compound & symmetry & case & functional & result \\
\hline
WSnTe4 & Pmn21 & - & rev-vdW-DF2 & cell volume per atom 30 Å³ per atom \\
HfWO5 & I4mm & - & AM05 & cell volume per atom 19 Å³ per atom \\
sodium vanadium oxide (Na₂V₉O₁₉) & C2/m, #12 & - & DFT-r2SCAN & magnetic moment 0.3 μ_B/atom \\
SnSi₂O₆ & C2, #5 & - & DFT-HSE06 & calculated minimum vertical band gap 5.272 eV \\
aluminum indium oxide (AlInO₃) & R3c, #161 & under uniaxial strain of -4.5% in the [112̄0] direction & MACE-MPA-0 (machine-learned potential) & cell volume per atom 10 Å³ per atom \\
Hf₃S₄Se₂ & Cm, #8 & - & HSE06@PBE & calculated minimum vertical band gap 1.792 eV \\
intermetallic Ni₂Cu₃Ag₃ & P6̄m2, #187 & - & PET-OMat-S (machine-learned potential) & cell volume per atom 15 Å³ per atom \\
ordered Sn₀.₃₁₂₅Ge₀.₆₈₇₅ & P3m1, #156 & at 1 GPa & revPBE+D3(BJ) & cell volume per atom 26 Å³ per atom \\